Calculated properties

r²SCAN gives an O atom (bonded to 1 In, 1 Ga and 1 Zn; 2.84 Å from the defect) at interstitial H (charge -1; as H on metal; nearest metals Zn at 1.7 Å, Zn at 1.9 Å, In at 2.2 Å, Ga at 2.7 Å and Ga at 3.1 Å) in a-InGaZnO4 obtained at a quenching rate of 3 K ps⁻¹ (remark: such values missed their lab check; a learned potential made the glass; usually not the lowest form at this charge; includes a lasting rearrangement of the glass) a NQCC C_Q for ¹⁷O of 4.70 MHz and a quadrupolar asymmetry parameter ηQ of 0.23.